Calculated properties

Ba1 O3 Y1 (space group #74); AM05; elastic Debye temperature: 352.3 K
Al1 Ga3 N2 P2 (space group #156); PBE+D3(BJ); volume: 15.4 Å³/atom
Se2 Te2 Ti1 Zr1, ultrathin sheet; PBE (remark: doubtful); density of states within about 0.2 eV of the Fermi level: 0.271 states/eV per atom
Hg6SSe2Te3 (space group P3m1); PBEsol (remark: doubtful); lattice constant c: 21.81 Å